DFT results

crystal, space group, case, functional, strain normal to the (0001) plane [%]
NbMoSe3Te, "P3m1, trigonal", +2% biaxial strain in the (0001) plane, r²SCAN+D3(BJ), -0.747
BiTe (bismuth monotelluride), "P-3m1, trigonal", +0.8% biaxial strain in the (0001) plane, PBE+D3(BJ), -0.911